Calculated properties

1. CuPt-ordered InAlP2 (space group R3m), Sn substituting for In, 1 in 7: PET-OMat-S (machine-learned potential) substitutional energy 0.57 eV
2. InN$_4$ScY$_2$ (space group I$\bar{4}$m2), C$_{N}$ (next to 1 In, 2 Sc and 3 Y), 1 in 16: PBE substitutional energy 3.35 eV